DFT results

Q: What does r²SCAN+D3(BJ) give for SnWMoSeS5 (Cm)?
A: The ΔHf is -0.6 eV/atom.

Task: estimate the r²SCAN result for ordered In0.5Ga0.5P (Cm, monoclinic).
Answer: ΔHf -0.4 eV/atom

Q: What does OFR2 give for Pd5Au2Cu (I4/mmm, tetragonal) (remark: doubtful: it includes the strain energy of another functional's geometry)?
A: The ΔHf is -0.1 eV/atom.

Q: What does r²SCAN+SOC give for TaVWSi6 (Fmm2, orthorhombic) (remark: doubtful: it includes the strain energy of another functional's geometry)?
A: The ΔHf is -0.3 eV/atom.

Task: estimate the BEEF-vdW result for TaTiSi (P4/mbm).
Answer: ΔHf -0.6 eV/atom

Task: estimate the HSE06 result for SrNiIn4 (Cmcm, orthorhombic) (remark: doubtful: it includes the strain energy of another functional's geometry).
Answer: ΔHf -0.4 eV/atom

Q: What does r²SCAN give for Ba2PN3 (Cmcm, orthorhombic) (remark: doubtful)?
A: The ΔHf is -1.1 eV/atom.

Q: What does HSE06 give for CaSe2O5 (C2/c, monoclinic)?
A: The ΔHf is -1.5 eV/atom.

Q: What does r²SCAN give for TlIn3ZrTe4 (P-1)?
A: The ΔHf is -0.5 eV/atom.

Q: What does PBEsol give for ZnHg7Se2Te4S2 (P1)?
A: The ΔHf is -0.2 eV/atom.

Task: estimate the MACE-MPA-0 (machine-learned potential) result for MoCoNi (P3m1, trigonal).
Answer: ΔHf 0.2 eV/atom

Q: What does SOGGA give for ordered CuTe0.25Se0.25S0.5 (P1, triclinic) (remark: doubtful: it includes the strain energy of another functional's geometry)?
A: The ΔHf is 0.0 eV/atom.

Task: estimate the PBEsol result for Ni5Zn2As (I4/mmm, tetragonal).
Answer: ΔHf -0.2 eV/atom

Task: estimate the mBEEF result for BaN3Cl (P21/m, monoclinic).
Answer: ΔHf -1.1 eV/atom

Q: What does LDA give for BZrN2Cl (I-4m2, tetragonal) (remark: doubtful: it includes the strain energy of another functional's geometry)?
A: The ΔHf is -1.4 eV/atom.

Task: estimate the PET-MAD-S 1.6+D3(BJ) (machine-learned potential) result for Fr4RbBr5 (Immm, orthorhombic) (remark: doubtful: it relaxed to a cell whose proportions differ from the given one's by over 8%).
Answer: ΔHf -2.0 eV/atom

Q: What does r²SCAN give for Fe2Pt4Ni3 (C2/m, monoclinic)?
A: The ΔHf is -0.2 eV/atom.

Q: What does HSE06 give for Ga5AlAs4Sb2 (Pmm2, orthorhombic)?
A: The ΔHf is -0.4 eV/atom.

Task: estimate the TPSS result for CaMg3Nb2N6 (P1, triclinic).
Answer: ΔHf -1.1 eV/atom

Q: What does mBEEF give for AgSbTe2 (Fd-3m) (remark: doubtful: it includes the strain energy of another functional's geometry)?
A: The ΔHf is -0.1 eV/atom.
Experimentally, AgSbTe2 (Fm-3m) has a formation enthalpy of -44.5 kJ/mol (298 K, EMF).

Q: What does vdW-DF3-opt2 give for Pd5Te (C2/m, monoclinic)?
A: The ΔHf is -0.2 eV/atom.

Task: estimate the PBEsol result for FeCo3Ni2 (P3m1, trigonal).
Answer: ΔHf 0.0 eV/atom

Q: What does HSE06 give for CsRb2Ag3Bi2 (R-3m, rhombohedral)?
A: The ΔHf is -0.3 eV/atom.

Q: What does r²SCAN give for Li2TlAsS4 (I-42m)?
A: The ΔHf is -0.8 eV/atom.